Formula & Space group & Case & Functional & Remark & Result & lab value \\
\hline
Sc$_{4}$TiN$_{4}$ & No. 87 & (1 0 0) facet, d$_{slab}$ = 10.4 Å & PBEsol & - & electronic density of states near the Fermi level (within about 0.2 eV) 0.438 states/eV per atom & - \\
Ti$_{2}$V$_{2}$CrC$_{5}$ & No. 160 & neutral vanadium-on-Cr antisite, 40-atom supercell, referenced to the pure elements & MACE-MPA-0 (machine-learned potential) & - & energy of formation -0.74 eV & - \\
distrontium silicate (Sr$_{2}$SiO$_{4}$) & No. 70 & - & PBEsol & - & formation enthalpy -3.09 eV per atom & Sr2SiO4 (phase not stated): formation enthalpy = -2302.9 kJ/mol, or -3.4097 eV/atom (298 K) \\
Cs2PbGe2Te4 & C2/m & - & r2SCAN-L & doubtful: it includes the strain energy of another functional's geometry & formation enthalpy -0.60 eV per atom & - \\